First-principles data

1. fresnoite-type Ba2TiGe2O8 (space group P4bm, #100), (110) facet, a half-occupied layer of O termination above Ba, from the bulk band edges: HSE06 electron affinity 1.40 eV
2. Pb2(HF2)(PF6)F2 (space group P-1, #2), (111) facet, 3 F termination above PbF, from the bulk band edges: r2SCAN+rVV10 electron affinity 2.43 eV
3. diamond-cubic Ge, (111) facet, Ge termination above Ge, from the bulk band edges: HSE06 electron affinity 4.10 eV; vs expt.: electron affinity = 4.13 eV (single crystal, (111) face, photoelectric threshold minus gap)
4. ordered Sb2Se1.5S1.5 (space group Pmc21, #26), (010) facet, S termination above Sb, Se, Se and Sb, from the bulk band edges: r2SCAN+rVV10 electron affinity 4.85 eV
5. NiSi64 (space group P-43m, #215), (111) facet, 16 Si termination above 16 Si and Ni, from the bulk band edges: HSE06 electron affinity 4.16 eV
6. Cu3PSe2S2 (space group Pmn21, #31), (010) facet, Cu2S2 termination above CuPSe, from the bulk band edges: HSE06 electron affinity 3.85 eV
7. CsMnI3 (space group P63/mmc, #194), (10-11) facet, a half-occupied layer of I termination above CsI, from the bulk band edges: r2SCAN+U+rVV10 electron affinity 2.73 eV
8. LaCu2O4 (space group C2/c, #15), (111) facet, Cu termination above O, from the bulk band edges: HSE06 electron affinity 4.29 eV
9. CuGaSeS (space group I212121, #24), (011) facet, S termination above Ga, from the bulk band edges: HSE06 electron affinity 4.20 eV
10. CuCd2InS4 (space group I-42m, #121), (101) facet, a half-occupied layer of Cu termination above S, from the bulk band edges: r2SCAN electron affinity 4.90 eV
11. spinel CdSc2Se4, (100) facet, a half-occupied layer of Cd termination above 2 Se, from the bulk band edges: HSE06 electron affinity 4.76 eV
12. K2Y4Cu4Se9 (space group C2/m, #12), (20-1) facet, K termination above a half-occupied layer of Se, Se, Cu and YCu, from the bulk band edges: r2SCAN electron affinity 2.18 eV
13. CaFeOSe (space group Cmc21, #36), (110) facet, CaSe termination above CaSe, from the bulk band edges: r2SCAN electron affinity 2.49 eV
14. Ba3ZnNb2O9 (space group P-3m1, #164), (0001) facet, a half-occupied layer of Zn termination above BaO3, from the bulk band edges: r2SCAN electron affinity 1.28 eV
15. SrPO3F (space group P21/c, #14), (102) facet, F (out of SrPO2F) termination above SrPO2 (out of SrPO2F) and O, from the bulk band edges: HSE06 electron affinity 0.68 eV
16. C26H20N4O18Tb2 (space group P-1, #2), (001) facet, O (out of HO) termination above HN (out of H2N), H (out of H2N), C, C, H (out of HO) and C, from the bulk band edges: r2SCAN+rVV10 (remark: 4f levels left out) electron affinity 3.58 eV